CsCuAlF6 (Pnma)
functional: DFT (r2SCAN)
energy above the ground-state hull: 0.0 meV per atom
cohesive energy E_c: 4.57 eV atom⁻¹
density ρ: 4.41 g cm⁻³